| crystal | space group | system | theory | remark | result |
|---|---|---|---|---|---|
| amorphous InGaZnO_x (In/Ga/Zn molar ratio 2/3/1) | - | O atom (neighbours Ga at 1.98 Å (which has 5 O), Zn at 2.04 Å (4 O), In at 2.11 Å (5 O), Ga at 2.21 Å (5 O)), defect-free, quenched sample 7, rearranged to a lower-energy structure, broadened by 1 eV, energy axis aligned to the experimental ZnO peak | r2SCAN with a full core hole | such values missed their lab check; a learned potential made the glass | onset energy of the oxygen K-edge NEXAFS spectrum at the 0.25 Mb level 531.80 eV; O K-edge absorption centroid position in the 528–548 eV window 538.66 eV; energy of the 1st of 3 peaks in the oxygen K-edge X-ray absorption spectrum 534.0 eV; O K-edge NEXAFS peak energy (2nd peak out of 3) 537.8 eV; O K-edge photoabsorption peak location (no. 3 of 3) 539.5 eV |
| bare hex-La2O3(0001) | - | ordered monolayer of the alcohol C4H10O (R-OH → RO* + H*, R = butyl, H* on a surface anion), areal density 4.99 nm⁻², 2-molecule supercell | rev-vdW-DF2 | not checked against measurements; includes a rearrangement of the surface | average reaction energy per adsorbate (uncoated surface and gas as reference, negative = favourable) -1.42 eV; reaction energy per unit area relative to the uncoated surface and gas-phase molecules (negative = favorable) -7.1 eV/nm² |
| gas-phase dissociative electron attachment e⁻ + SbCl2(OiPr) → SbCl2⁻ + OiPr | - | - | B2GP-PLYP-D3(BJ)//ωB97X-D3(BJ) | not checked against measurements; a ground state's spin is unsure | 0 K thermochemical limit for the reaction 1.45 eV |
| TS1 (TaO(OH)2-OTaO(OH)2 + H3PO4, Ta–O cleavage, Ta2O5 cluster model, aq.) | - | 1 further explicit water, etchant at 1 mol/L, a path on which the metal first binds the new group; at this point: Ta-O forms | ωB97M-V/SMD//B3LYP-D4 | - | Wiberg bond index of the Ta–O bond to the leaving group 0.89; intrinsic atomic orbital (IAO) charge on the Ta center 2.00 e; net atomic charge of the leaving O from IAO population analysis -0.83 e; Wiberg bond order of the Ta–O bond being formed 0.14 |
| bare Rh(111) | - | ordered monolayer of the thiol C7H8S (R-SH → RS* + ½ H2, R = benzyl), 4.02 molecules per nm², 2 per cell | r2SCAN+rVV10 on rev-vdW-DF2 geometries | not checked against measurements | average reaction energy per adsorbate (uncoated surface and gas as reference, negative = favourable) -2.60 eV; work function Φ of the uncoated substrate 5.25 eV |
| the gas-phase ion-pair formation e⁻ + ScH(iPr)2 → ScH(iPr)⁺ + iPr⁻ + e⁻ | - | - | CCSD(T)//ωB97X-D3(BJ) | not checked against measurements | 0 K thermochemical limit for the reaction 8.73 eV |
| the reaction CHNH2* → NH2* + CH* on Al/Cu-terminated η2-CuAl(001) (axes b < c < a) | - | - | rev-vdW-DF2 | not checked against measurements | ΔrE for separately adsorbed species -0.76 eV |
| Mg at the grain boundary of a Σ7 (321)[-111] symmetric tilt bicrystal of fcc Cu | - | on Cu sites, solute coverage 4.18 atoms/nm² | DFT-r2SCAN | the solute changed the boundary's structure | shortest Mg–Cu interatomic distance 2.62 angstrom; magnesium solute charge by Bader partitioning 1.60 e; extra boundary-normal displacement of the grains compared with the clean boundary (positive = expansion) 0.17 angstrom |
| monoclinic ZrO2 | P2_1/c | Fe-on-Zr substitution (Fe_Zr), overall spin moment 6 μB when the defect charge is +2, 5 μB when it is +1 | HISS | the host itself traps this carrier about as well; this method missed its lab check | (+/2+) charge transition level above the VBM 0.88 eV; (+/2+) charge transition level below the CBM 5.25 eV |
| GaN(11-20) surface without adsorbates | - | neutral As atom on N's site, surface cell area 1.14 nm² | r2SCAN+rVV10 | - | average As–host bond length in the topmost atomic layer 2.41 angstrom; average As–host bond length for As in the second atomic layer 2.29 angstrom; ⟨d(As–host)⟩ for As in atomic layer 3 2.28 angstrom; fourth-layer mean As–host bond length 2.26 angstrom; average As bond length to host neighbours, 5th atomic layer 2.25 angstrom |
| near-interface Ga dangling bond with three N back-bonds at Al2SiO5/GaN(0001) | - | 0.9 Å into the GaN from interface 1, the Ga face, (0001), of GaN against Al2SiO5, total charge 0, reaction: Ga-H → bare Ga + H on a nearby anion | RPBE + transition-state theory with a kT/h prefactor | one path at one site in one model; not checked against measurements | base-10 logarithm of the zero-point-corrected forward rate in s⁻¹ at 125 °C -10.4; base-10 logarithm of the zero-point-corrected forward rate in s⁻¹ at 400 °C -0.6 |
| gaseous SiClBr2 | - | name: dibromochlorosilyl radical | binary-encounter-Bethe (BEB) theory on Hartree-Fock orbitals with an ωB97M-V threshold | this method missed its lab check | maximum total electron-impact ionization cross section 13.5 Å² |
| amorphous In-Zn-O with In:Zn = 1:1 | - | O atom (bonded to 2 In and 1 Zn; 1.53 Å from the defect) at interstitial H (charge +1; as a hydroxyl; nearest metals In at 2.6 Å, Zn at 2.6 Å, In at 2.6 Å, In at 2.7 Å and In at 3.2 Å) | DFT-r2SCAN | not checked against measurements; a learned potential made the glass; without the cell's charged background, about 0.2 eV higher per unit of positive charge; with the core hole its sign may differ | initial-state O 1s binding energy relative to the average for oxygen in the defect-free film 0.39 eV; initial-state oxygen 1s core-electron binding energy minus that of the same atom without the defect 0.32 eV |
| SiO2(101) surface (α-cristobalite) bearing 4.9 OH/nm² as single silanols | - | reaction O-WCl4* + H2S → O-WCl3(SH)* + HCl (co-reactant's ligand exchange; following O-H* + WCl5 → O-WCl4* + HCl; the grafted W is bonded to one O and one OH of the surface), surface cell area 1.63 nm² | RPBE//r2SCAN+rVV10 | not checked against measurements | energy of adsorption before reaction, with negative values for bound states -0.53 eV; reaction energy from separated reactants to separated products -0.40 eV; reaction energy at the most stable site found, from separated reactants to separated products -0.51 eV; energy change from separated reactants to products still adsorbed on the surface 0.13 eV; energy required to desorb the gaseous product -0.52 eV |
| InGaZnO4 | - | recoiling O atom, layered, Ga/Zn-ordered structure, axes b < a < c, bonded to 1 Ga and 3 In, 182-atom cell at 0 K, kicked along [-0.05 1 0.05], 39° from pointing at a bonded neighbour, on a line that passes 0.5 Å from the O atom 3.3 Å ahead | r2SCAN molecular dynamics | may be off, as a trajectory didn't conserve energy well | peak kinetic energy of the most energetic secondary recoil for a primary recoil of 15.7 eV 0.8 eV |
| Ge | Fd-3m | ordered alloy formed by replacing 1 out of every 16 Ge atoms with As, Ge15As (F-43m), uncharged cell, stretched in the [111] direction with all other strains free to relax | DFT-r2SCAN | - | lateral strain in the [1-10] direction at 1% elongation -0.2 %; lateral strain in the [1-10] direction at 2.5% elongation -0.5 %; lateral strain in the [1-10] direction at 5% elongation -1.0 %; lateral strain in the [1-10] direction at 7.5% elongation -1.2 %; lateral strain in the [1-10] direction at 10% elongation -1.5 %; lateral strain in the [1-10] direction at 12.5% elongation -1.7 % |